ordered Rb0.4Na0.6Br [C2/m], -1% uniaxial strain along [001]; DFT (r2SCAN); computed smallest valence-to-conduction band gap at the same k-point: 4.630 eV